At the DFT (PBEsol) level, Ni (Fm-3m) (in tension along [111], other stresses relaxed) shows a true tensile stress at 1% strain of 3.64 GPa, a true tensile stress at 2.5% strain of 8.68 GPa, a true tensile stress at 5% strain of 16.1 GPa, a true tensile stress at 7.5% strain of 22.4 GPa, a true tensile stress at 10% strain of 27.4 GPa and a true tensile stress at 12.5% strain of 31.3 GPa.
At the RPBE level, ruthenium dioxide (P4<sub>2</sub>/mnm) (rutile-type structure, in tension along [100], other stresses relaxed) shows a true tensile stress at 15% strain of 24.4 GPa.
According to r2SCAN meta-GGA, silicon carbide (F-43m) (in tension along [221], other stresses relaxed) has a true tensile stress at 1% strain of 5.21 GPa, a true tensile stress at 2.5% strain of 12.5 GPa, a true tensile stress at 5% strain of 23.4 GPa, a true tensile stress at 7.5% strain of 32.6 GPa, a true tensile stress at 10% strain of 40.0 GPa and a true tensile stress at 12.5% strain of 45.6 GPa.
According to DFT (PBEsol), BeCu (Pm-3m) (in tension along [111], other stresses relaxed) has a true tensile stress at 1% strain of 3.05 GPa, a true tensile stress at 2.5% strain of 7.10 GPa, a true tensile stress at 5% strain of 12.8 GPa, a true tensile stress at 7.5% strain of 17.1 GPa and a true tensile stress at 10% strain of 20.4 GPa.
At the r2SCAN meta-GGA level, hafnium carbide (Fm-3m) (in tension along [111], other stresses relaxed) (remark: past the first instability in r2SCAN) shows a true tensile stress at 32.5% strain of 86.8 GPa, a true tensile stress at 35% strain of 87.2 GPa, a true tensile stress at 37.5% strain of 86.8 GPa and a true tensile stress at 40% strain of 85.4 GPa.
At the DFT (PBEsol) level, AlAs (F-43m) (under a constant hydrostatic pressure of 4 GPa, in tension along [100], other stresses relaxed, stress and strain counted from the hydrostatic state) shows a true tensile stress at 15% strain of 14.1 GPa, a true tensile stress at 17.5% strain of 16.7 GPa, a true tensile stress at 20% strain of 19.3 GPa, a true tensile stress at 22.5% strain of 21.5 GPa and a true tensile stress at 25% strain of 23.3 GPa.
At the r2SCAN meta-GGA level, cobalt aluminide (Pm-3m) (in tension along [100], other stresses relaxed) (remark: run without spin, though a magnetic state lies lower at the highest stress; past the first instability in r2SCAN) shows a true tensile stress at 27.5% strain of 25.1 GPa, a true tensile stress at 30% strain of 27.0 GPa, a true tensile stress at 32.5% strain of 29.3 GPa, a true tensile stress at 35% strain of 31.9 GPa, a true tensile stress at 37.5% strain of 34.6 GPa and a true tensile stress at 40% strain of 37.1 GPa.
At the DFT (PBEsol) level, barium zirconate (Pm-3m) (cubic perovskite structure, in tension along [111], other stresses relaxed) (remark: past the first instability in r2SCAN) shows a true tensile stress at 52.5% strain of 52.7 GPa, a true tensile stress at 55% strain of 52.4 GPa and a true tensile stress at 57.5% strain of 52.0 GPa.